Calculated properties

Compound & Symmetry & Case & Theory & Result \\
\hline
GaSe & P-6m2 & sheet, 4 layers & PBE+D3(BJ) & mean nearest-neighbor separation 2.467 Å; thickness between the outermost atoms 28.65 Å; mean interlayer distance 7.940 Å \\
SnBi intermetallic & I-4m2 & (1 0 0) face, 12.4 Å film & DFT (LDA) & DOS near EF (about ±0.2 eV) 0.491 states/eV per atom \\